Calculated properties

crystal, symmetry, functional, total magnetic moment per atom [μB per atom]
SrRuPH, P4/nmm, r²SCAN+rVV10, 0.00